{"compound": "Nb3Se2Te4", "space_group": "No. 156", "system": "under an applied pressure of 4 GPa", "method": "rev-vdW-DF2", "cell volume per atom [Å³ per atom]": 25}
{"compound": "AlP", "space_group": "P42/mnm", "system": "+1.5% biaxial strain in the (100) plane", "method": "DFT-LDA", "cell volume per atom [Å³ per atom]": 21}